| Compound | Symmetry | System | Functional | Remark | Result |
|---|---|---|---|---|---|
| C49 TiSi2 | - | dilute limit of Pt doping | r2SCAN | it replaces Si; with a chemical potential of -0.05 eV for the replaced atom | E_sol relative to the pure solute element -0.97 eV |
| C2H10CdCl4N2 | P2_1/c, #14 | (010) surface, outermost layer HCl, subsurface H | r2SCAN+rVV10 | - | outward shift δz of outer Cl atoms with respect to mid-slab -0.02 Å; outward shift δz of outer H atoms with respect to mid-slab -0.02 Å |
| MgBeO2 | Pna2_1, #33 | oxygen monovacancy (VO), position 4a, x/a = 0.11, y/b = 0.15, z/c = 0.43 | r2SCAN with HSE06 band edges | further charges may be stable | double donor level (+2/+1) above E_v 3.25 eV; double donor level (+2/+1) below E_c 3.30 eV; donor level (+1/0) above E_v 4.13 eV; donor level (+1/0) below E_c 2.42 eV |
| monoclinic PdBi2 | - | (010) surface, outermost layer PdBi2, subsurface PdBi2 | r2SCAN | - | surface energy 0.65 J m⁻² |
| bixbyite In2O3 | - | carbon–tungsten complex (CO–WIn) | HSE06 | C_O(+6) may not be converged; a level of C_O–W_In may be missing | E_bind for Fermi energy at mid-gap (energy cost of separating the pair) -3.47 eV |
| Mn3P | I-4 | neutral P vacancy, P-rich | r2SCAN | - | energy of formation with atoms fixed at their unrelaxed positions 2.92 eV; net magnetic moment change Δμ 1.1 Bohr magnetons |
| TmNi4In | F-43m, #216 | (100) surface, outermost layer half a layer of Tm, subsurface 2 Ni | r2SCAN | - | outward shift δz of outer Tm atoms with respect to mid-slab -0.26 Å |
| DyAl3Cl12 | P3_112, #151 | chlorine monovacancy (VCl), Wyckoff position 6c at (0.01, 0.18, 0.51) | HSE06 | 4f levels left out | donor level (+1/0) above E_v 3.71 eV; donor level (+1/0) below E_c 2.00 eV; acceptor level (0/−1) above E_v 3.73 eV; acceptor level (0/−1) below E_c 1.97 eV |
| Cr3N2 | R-3c, #167 | (01-12) surface, outermost layer half a layer of Cr, subsurface N | r2SCAN | - | outward shift δz of outer Cr atoms with respect to mid-slab -0.22 Å |
| NiPS3 | C2/m | (011) surface, ending in S over S, NiP and S | r2SCAN+rVV10 | - | Ni magnetic moment (topmost sites, within atomic spheres) 0.08 Bohr magnetons |
| LiPrO2 | P2_1/c, #14 | zirconium replacing praseodymium (ZrPr) | r2SCAN with HSE06 band edges | further charges may be stable; 4f levels left out | donor level (+1/0) above E_v 4.14 eV; donor level (+1/0) below E_c 0.82 eV |
| K3Ge(OH)S3·H2O | P-1, #2 | fluorine replacing sulfur (FS), on the 2i (0.16, 0.89, 0.74) site | HSE06 | - | transition level (+1/−1) above E_v 2.63 eV; transition level (+1/−1) below E_c 1.64 eV |